monoclinic HfO2 (P21/c), Nb on Hf's site next to interstitial F, charge -2, spin 1, about C1 symmetry, nucleus: Nb with 7 O at 2.07 to 2.33 Å, part of the defect and with the most spin by DD-PBE0 on HSE06 geometries (remark: not checked against measurements) -> quadrupole coupling eQVzz/h of ⁹³Nb -60.1 MHz
diamond cubic Si, pair made of Fe in an interstitial position and an Au substitutional (Fe_i–Au_Si), charge -1, spin 2, about Cs symmetry, nucleus: Si with 4 Si at 2.33 to 2.36 Å, 4.74 Å from the atom with the most spin, mean of 2 alike by hybrid DFT (HSE06) (remark: the ground state is unsure; the isotropic part lacks core polarization) -> isotropic ²⁹Si hyperfine coupling a -10.2 MHz, axial ²⁹Si hyperfine coupling b (A∥ = a + 2b) -1.58 MHz
ZrB2 (P6/mmm, no. 191), added Co atom, on a B site, having kicked out the B atom by DFT (r2SCAN) -> magnetic moment of Co 0 μB, relaxation volume 20.6 Å³, shortest Co-B distance 1.93 Å
SiHMe3 adsorbed on α-cristobalite SiO2(101) with 4.9 F per nm², molecular adsorption, coverage 0.61 nm⁻² by HSE06-D3//r2SCAN+rVV10 (remark: not checked against measurements) -> adsorption energy (negative if bound) -0.46 eV
second transition state in the aqueous cleavage of the Ge-O bond of Ge(OH)3-OSiH3 (a cluster model of SiGe's oxide) by water, 2 further explicit waters, in pure water, associative path; at this point: 2 H transfers by ωB97M-V/SMD//B3LYP-D4 -> Ge-O Wiberg bond order (bond to the leaving group) 0.56, intrinsic atomic orbital charge on the central Ge 1.72 e, intrinsic atomic orbital charge on the leaving O -1.02 e
amorphous form of InGaZnO4, In atom (bonded to 6 O; 3.92 Å from the defect) at an O vacancy (charge +2; the missing O was bonded to 2 Ga and 1 Zn; nearest metals Zn at 2.1 Å, Ga at 2.4 Å, Zn at 2.9 Å, Ga at 2.9 Å and In at 3.1 Å) by LAK on r2SCAN geometries (remark: such values missed their lab check, which had only other elements; a learned potential made the glass) -> quadrupole coupling C_Q of ¹¹⁵In 168 MHz
reactant complex of the gas-phase reaction Al(CH3CH(CH3)O)(CH3)2 + SiF(OSiH3)3 → Al(CH3CH(CH3)O)(CH3)F + Si(CH3)(OSiH3)3, singlet; second reactant: a molecular model of a fluoride; surface modeled: silica by ωB97X-D3(BJ) -> entropy at 298 K and 1 bar relative to the separated reactants -231.0 J/(mol K), Al-O distance (additional bond between the two reactants) 1.89 Å, Al-O Mayer bond order (additional bond between the two reactants) 0.55, O-Si distance (additional bond between the two reactants) 1.91 Å, O-Si Mayer bond order (additional bond between the two reactants) 0.58, total Hirshfeld charge on the first reactant's atoms 0.06 e
intermediate in the gas-phase exchange of ligands between SnH2Cl2 and AlH3 to give SnH3Cl and AlH2Cl, singlet state, old and new bonds both present by PW6B95-D3(BJ)//ωB97X-D3(BJ) (remark: not checked against measurements) -> enthalpy at 298 K relative to the separated reactants -63.8 kJ/mol
Ca adatom on free-standing monolayer 2H-WSe2 by r2SCAN+rVV10 + SOC (remark: depends on the cell's size; its spin or shape changed in this method; such values missed their lab check) -> transition level above valence band (0/-1) 1.74 eV, transition level below conduction band (0/-1) -0.33 eV, transition level relative to the vacuum level (0/-1) -3.35 eV
P at the symmetric Σ9 (114)[1-10] tilt GB in Cu (fcc), Cu-site substitution, solute areal density 0.92 nm⁻² by PBEsol + Landauer transport (remark: the same calculation in r2SCAN missed its lab check on pure metals' clean boundaries; a lower structure may exist; may not be converged) -> specific resistance added to the clean boundary's 0.076 fΩ m², specific resistance 0.193 fΩ m², mean electron reflection probability 18.0 %, Landauer conductance per area 0.9309 ×10¹⁵ S/m²
amorphous Si3N4 with 4.3 NH2 and 4.3 NH per nm², reaction N-H* + Hf(NMe2)4 → N-Hf(NMe2)3* + HNMe2 (first ligand exchange), 1.16 nm² surface cell by ωB97M-V//r2SCAN+rVV10 (remark: r2SCAN+rVV10 missed its lab check on barriers; its edge-sharing tetrahedra may be unusually reactive; one patch of a glass that a learned potential made; the path ends above the lowest product, and the step's own rise may be far lower) -> overall barrier (largest rise from any state to a later one, desorption included) 0.78 eV
zinc-blende InP, pair made of antisite P on the In sublattice and a C atom occupying a P lattice site (P_In–C_P), charge -1, atom: P with 1 C at 1.73 Å, part of the defect by DFT (r2SCAN) -> Bader charge of P (ground state) 0.88 e, change in the Bader charge of P (from the perfect crystal) 1.70 e
interstitial H near the interface of HfSiO4 on Si(001), 3.7 Å into the Si from interface 1, the upper (001) face of Si against HfSiO4, bonded to 2 Si at charge +1, bonded to 1 Si at charge -1 by hybrid DFT (HSE06) (remark: one site in one model; one charge is only metastable; its depth differs with its charge; this method missed its lab check; includes rebonding) -> mass-weighted displacement ΔQ between the charge states (0/-1) 6.4 amu^½ Å
InGaZnO4 (R3m) with Pb on 6.25% of the In sites (7.7×10²⁰ cm⁻³), crystal with Ga and Zn in separate layers, periodic array of neutral dopants, at the undoped r2SCAN lattice, no spin-orbit coupling by TASK on r2SCAN geometries (remark: not checked against measurements) -> band velocity relative to the undoped band's (corrected for the array's band folding, conduction band, at the level that one electron per dopant would reach) 1, spectral weight kept by the unfolded band (conduction band, at the level that one electron per dopant would reach) 84 %, share of the band on Pb (conduction band, at the level that one electron per dopant would reach) 2.8 %, share of the band on the replaced atom before doping (conduction band, at the level that one electron per dopant would reach) 1.7 %
gas-phase addition RuO4 + SiCl(CH3)3 → RuO3(Si(CH3)3(O))Cl by transition-state theory with Eckart tunneling on PW6B95-D3(BJ)//ωB97X-D3(BJ) (remark: not checked against measurements; may be far slower at low pressure) -> log10 of the rate constant in cm³ molecule⁻¹ s⁻¹ (100 °C, high-pressure limit) -33.2, log10 of the rate constant in cm³ molecule⁻¹ s⁻¹ (200 °C, high-pressure limit) -29.2, log10 of the rate constant in cm³ molecule⁻¹ s⁻¹ (300 °C, high-pressure limit) -26.6, log10 of the rate constant in cm³ molecule⁻¹ s⁻¹ (400 °C, high-pressure limit) -24.7
the reaction NiO(iPr-dad)* → Ni(iPr-dad)* + O* on Ni(111), iPr-dad: 1,4-diisopropyl-1,4-diazabutadiene by RPBE//rev-vdW-DF2 (remark: the saddle has no imaginary mode on a rigid slab) -> activation barrier from the adsorbed reactant 0.29 eV
amorphous gallium zinc oxide with an atomic Ga:Zn ratio of 5:1, O atom (bonded to 2 Ga and 1 Zn; 3.30 Å from the defect) at interstitial H (charge -1; as a hydroxyl; nearest metals Ga at 2.4 Å, Ga at 2.6 Å, Zn at 2.7 Å, Ga at 3.0 Å and Ga at 3.2 Å) by HSE06 on r2SCAN geometries (remark: such values missed their lab check; a learned potential made the glass; metals trap two of the electrons; includes a lasting rearrangement of the glass) -> quadrupole coupling C_Q of ¹⁷O 5.52 MHz
amorphous gallium zinc oxide with an atomic Ga:Zn ratio of 1:2, O atom (bonded to 2 Ga and 1 Zn at 1.85 to 1.96 Å), non-defective cell, melt-quench realization 7 by DFT (r2SCAN) (remark: such values missed their lab check; a learned potential made the glass) -> quadrupole coupling C_Q of ¹⁷O 5.25 MHz, field-gradient asymmetry η 0.29
β-ZrF4(100) surface, reaction Zr(CH3COO)* + 3 F* → Zr vacancy + ZrF3(CH3COO)(g) at a top Zr atom (originally bonded to 6 F), 1.54 nm² surface cell by r2SCAN+rVV10 (remark: not checked against measurements) -> desorption energy of the etch product 4.24 eV
Ga dangling bond back-bonded to three N atoms near the interface of SiO2 on the polar faces of Al0.25Ga0.75N, 0.6 Å into the Al0.25Ga0.75N from interface 1, the metal face, (0001), of Al0.25Ga0.75N against SiO2, total charge 0, reaction: among the atoms of Ga• + NH3, a step that breaks N-H and forms Ga-H by r2SCAN+rVV10 (remark: one path at one site in one model; not checked against measurements) -> reaction energy (final less initial state) 1.27 eV
a-SiOₓ (x = 1.5, Si44O66 model), one Ar atom, most stable site in a single supercell, center 3.08 Å from the nearest unperturbed host atom, shortest guest–host distance d(Ar–O) = 3.14 Å by rev-vdW-DF2 on r2SCAN+rVV10 geometries (remark: not checked against measurements; the glass is a bond-switching model) -> solution energy (from the free gas, negative if bound) -0.19 eV
wurtzite GaN (P63mc, no. 186), pair made of a Si atom occupying a Ga lattice site and a Ca atom occupying a Ga lattice site (Si_Ga–Ca_Ga), minimum-energy configuration at every charge state by DD-r2SCAN (remark: not checked against measurements) -> relaxation volume (charge +1, Fermi level at the valence band top) 5.9 Å³, relaxation volume (charge +1, Fermi level at the conduction band bottom) 11.9 Å³, slope of the formation energy with tensile biaxial strain in the (001) plane (charge +1, Fermi level at the valence band top) -195 meV/%, slope of the formation energy with tensile strain under uniaxial stress along [100] (charge +1, Fermi level at the valence band top, minimum over orientations) -95 meV/%, slope of the formation energy with tensile strain under uniaxial stress along [100] (charge +1, Fermi level at the valence band top, maximum over orientations) -49 meV/%
the aqueous equilibrium [Hf(OH)6]²⁻ + C3H6O3 ⇌ [Hf(C3H4O3)(OH)4]²⁻ + 2 H2O, ligand, in any protonation state: L-lactate by ωB97M-V/SMD//B3LYP-D4 with no outer waters (remark: not checked against measurements, and ωB97M-V/SMD's mean absolute error on binding constants is 9.3 log units) -> log10 of the equilibrium constant at 25 °C 14.3, standard Gibbs energy of reaction at 25 °C -81.6 kJ/mol
amorphous GeO2 network, reaction Ge-O + HBr → Ge-Br + H-O of one molecule with one Ge-O bond, attack on the Ge of an GeO4 unit at one 1.75 Å bond chosen for a low saddle point, leaving O shared by 2 Ge with a bridging angle of 127° by r2SCAN+rVV10 (remark: barely checked against measurements; a learned potential made the glass; probably about 0.2 eV too low, to judge by coupled cluster on molecules; the highest of 2 saddles) -> transition-state energy (relative to the free gas and the empty glass) -0.06 eV, activation barrier (from the molecule's lowest state beside the bond) 0.46 eV
amorphous phase of In-Ga-Zn-O with 5:1:3 cation stoichiometry, O atom (bonded to 1 In, 1 Ga and 1 Zn; to 1 In and 2 Zn without the defect; 1.63 Å from the defect) at interstitial H (charge -1; as a hydroxyl; nearest metals Zn at 2.3 Å, In at 2.6 Å, Ga at 2.8 Å, In at 2.9 Å and Zn at 3.0 Å) by DFT (r2SCAN) (remark: such values missed their lab check; a learned potential made the glass; it may ionize in a larger cell; metals trap two of the electrons, and in HSE06 such forms are almost never as stable as charge +1; the sign means little, as η is near 1) -> quadrupole coupling C_Q of ¹⁷O -2.21 MHz, field-gradient asymmetry η 0.97
amorphous indium zinc oxide with an atomic In:Zn ratio of 5:1, In atom (bonded to 5 O; 2.48 Å from the defect) at an O vacancy holding one H (charge -1; as H on metal; the missing O was bonded to 4 In; nearest metals In at 1.7 Å, In at 2.4 Å, In at 2.4 Å, In at 2.8 Å and Zn at 3.4 Å) by LAK on r2SCAN geometries (remark: such values missed their lab check, which had only other elements; a learned potential made the glass; metals trap two of the electrons, and in HSE06 such forms are almost never as stable as charge +1) -> quadrupole coupling C_Q of ¹¹⁵In 172 MHz
HI on the Si-terminated tetragonal MoSi2(112) surface at an initial I coverage of 5.6 atoms/nm², surface cell area 1.24 nm² by optB88-vdW//rev-vdW-DF2 (remark: the same calculation in rev-vdW-DF2 missed its lab check on clean surfaces; the surface itself rearranges; an adsorbed state may be short-lived; the search may have missed a lower arrangement of the layer) -> change in adsorption energy from the clean surface (positive if weaker) 0.08 eV
chlorinated rutile TiO2(110), with 2.6 terminal Cl and 2.6 bridging Cl per nm², F atom (bonded to Ti of the surface) of reacted F2 (split into 2 × F (on Ti)), surface coverage 0.87 nm⁻² by HSE06 ΔSCF on r2SCAN+rVV10 geometries (remark: its lab check passed, but had no case like this; other products may be lower) -> core-level F 1s binding energy (from the vacuum level of the adsorbate-free surface, calibrated to one measured line) 690.47 eV
reaction Mo(NH3)Cp2* → Mo(NH3)(Cp)* + (Cp)* on Mo/N-terminated β-Mo2N(001) by harmonic transition-state theory on optB88-vdW//rev-vdW-DF2 (remark: the same calculation in rev-vdW-DF2 missed its lab check on barriers; the barrier may be far too high, as the path may not begin at the reactant's lowest pose; no saddle was found on the path) -> log10 of the backward rate constant in s⁻¹ (300 °C, per site at unit coverages) 10.1
CH3CH2I adsorbate on Ru(0001) predosed with 1.3 cod per square nanometre, 1.59 nm² cell, cod: 1,5-cyclooctadiene by rev-vdW-DF2 (remark: this method missed its lab check on clean surfaces; the clean surface's cell may differ in width) -> change in adsorption energy from the clean surface (positive if weaker) 0.21 eV
rock salt ZnO with Ga on 4.17% of the cation sites and compensating vacancies on 2.08% of the cation sites, stress-free, one quasi-random Zn45Ga2O48 cell by DFT (LDA) -> lattice constant a 4.209 Å
amorphous LaAlO3 network, reaction La-O + CH3OH → La-OCH3 + H-O of one molecule with one La-O bond, search over bonds of this kind, lowest result by PBE0-D3(BJ) on r2SCAN+rVV10 geometries (remark: the same calculation in r2SCAN+rVV10 missed its lab check on reaction energies; a learned potential made the glass; the search is unsure in glasses with a metal; the attacked bond doesn't fully break) -> reaction energy (from the free gas and the empty glass, negative if favourable) -1.38 eV